Calculated properties

## NbW3S8 (Cm), -1% uniaxial strain along [010]
r2SCAN+D3(BJ) results
atomic volume: 18.0 Å³/atom

## DyTiFe5Co6 (Imm2)
PBE results
atomic volume: 12.7 Å³/atom